Relaxed structures from a DFT study of the aqueous cleavage of the Si-N bond of SiF3-NHSiH3 (a cluster model of silicon nitride) by H3PO4; 1 further explicit water

They can include metastable forms and fragments. Learned potentials proposed many of the starting structures.

The reactants' complex (3 F, 9 H, 1 N, 5 O, 1 P and 2 Si atoms, singlet), relaxed in B3LYP-D4 in a continuum of water:
21
pbc="F F F"
F 2.103 -1.811 -1.279
Si 2.072 -0.339 -0.675
F 1.436 0.562 -1.836
F 3.589 0.141 -0.592
N 1.334 -0.216 0.807
Si 1.736 0.735 2.217
O -3.322 -1.91 -0.56
P -2.037 -1.023 -0.311
O -2.604 0.375 -0.692
O -0.936 -1.423 -1.385
O -1.416 -1.17 1.023
O -0.892 2.279 -0.832
H 0.4 -0.659 0.88
H 3.099 1.278 2.03
H 0.77 1.85 2.381
H 1.682 -0.121 3.425
H -3.237 -2.839 -0.283
H -1.92 1.14 -0.728
H -1.187 -1.31 -2.318
H -0.118 1.951 -1.32
H -0.552 2.509 0.048

The products' complex (3 F, 9 H, 1 N, 5 O, 1 P and 2 Si atoms, singlet), relaxed in B3LYP-D4 in a continuum of water:
21
pbc="F F F"
F -2.276 -0.01 -2.419
Si -0.73 -0.111 -1.908
F -0.187 0.052 -3.489
F -1.296 -0.245 -0.304
N 0.974 -1.464 0.991
Si -0.452 -1.72 2.117
O 0.981 3.428 -0.719
P 0.408 2.063 -0.178
O 1.323 1.301 0.703
O -0.934 2.512 0.538
O 0.043 1.351 -1.512
O 0.062 -1.559 -1.691
H 1.249 -0.453 0.959
H -1.39 -2.619 1.425
H -1.007 -0.392 2.42
H 0.127 -2.354 3.318
H 0.595 -1.859 -2.443
H 1.804 -2.009 1.256
H -1.41 1.786 0.981
H 0.737 -1.706 0.003
H 1.379 4.008 -0.047

An intermediate (3 F, 9 H, 1 N, 5 O, 1 P and 2 Si atoms, singlet), relaxed in B3LYP-D4 in a continuum of water:
21
pbc="F F F"
F 0.36 2.641 1.431
Si 0.027 1.046 1.057
F -1.453 1.028 1.807
F 0.865 0.486 2.384
N -0.814 1.693 -0.565
Si -1.568 0.535 -1.743
O 2.117 -1.528 -0.018
P 0.703 -1.846 0.311
O 0.102 -2.764 -0.826
O 0.488 -2.606 1.683
O -0.196 -0.602 0.432
O 1.67 1.07 0.061
H -0.126 2.268 -1.067
H -2.232 1.385 -2.757
H -2.561 -0.284 -1.029
H -0.484 -0.245 -2.362
H 2.093 0.166 -0.036
H -0.81 -3.075 -0.684
H 1.003 -3.426 1.788
H -1.526 2.37 -0.261
H 2.342 1.689 0.395

An intermediate (3 F, 9 H, 1 N, 5 O, 1 P and 2 Si atoms, singlet), relaxed in B3LYP-D4 in a continuum of water:
21
pbc="F F F"
F -0.638 -0.153 2.918
Si 0.195 -0.583 1.594
F 1.608 -0.706 2.454
F 0.254 -2.148 1.168
N -1.464 -0.458 0.6
Si -2.162 1.198 0.323
O 0.784 0.61 0.588
P 1.959 0.963 -0.395
O 1.38 0.777 -1.831
O 3.004 -0.228 -0.272
O 2.518 2.304 -0.162
O -0.372 -1.143 -2.048
H -1.272 -0.874 -0.331
H -3.626 1.031 0.213
H -1.581 1.701 -0.934
H -1.807 2.045 1.477
H -2.162 -1.073 1.035
H 0.72 0.018 -1.961
H 3.572 -0.201 0.518
H 0.036 -2.021 -2.126
H -0.946 -1.058 -2.827

An intermediate (3 F, 9 H, 1 N, 5 O, 1 P and 2 Si atoms, singlet), relaxed in B3LYP-D4 in a continuum of water:
21
pbc="F F F"
F -0.66 3.066 1.177
Si -0.293 1.542 0.595
F -1.883 1.137 0.542
F 0.39 1.119 2.027
N 0.571 2.108 -0.756
Si 1.366 1.236 -2.03
O 1.624 -1.404 1.629
P 0.47 -1.539 0.575
O 0.069 -0.195 0.01
O -0.701 -2.314 1.184
O 1.056 -2.474 -0.531
O -2.985 -1.419 0.811
H 0.613 3.123 -0.836
H 0.433 0.413 -2.839
H 2.447 0.348 -1.534
H 1.972 2.263 -2.915
H 1.536 -0.634 2.226
H -1.692 -1.961 1.003
H 1.872 -2.172 -0.974
H -3.394 -1.77 0.003
H -2.813 -0.474 0.631

An intermediate (3 F, 9 H, 1 N, 5 O, 1 P and 2 Si atoms, singlet), relaxed in B3LYP-D4 in a continuum of water:
21
pbc="F F F"
F 1.123 -2.178 1.824
Si -0.13 -1.16 2.022
F -0.143 -0.249 3.377
F -1.043 -2.345 2.763
N 0.964 0.219 1.213
Si 0.47 1.955 1.4
O 0.018 0.947 -3.553
P 0.063 -0.19 -2.457
O -0.025 -1.503 -3.326
O -1.273 -0.006 -1.657
O 1.273 -0.233 -1.608
O -1.246 -0.922 0.81
H 1.088 0.002 0.2
H -1.003 2.011 1.379
H 1.025 2.425 2.683
H 1.048 2.695 0.259
H -1.264 -0.369 -0.719
H -0.812 -1.598 -3.892
H -2.043 -1.472 0.882
H 1.909 0.114 1.605
H -0.001 1.858 -3.206
